[DFT-r2SCAN] Pd5Sc4Sr (space group P4/mmm), (0 0 1) face: E_vac − EF = 2.38 eV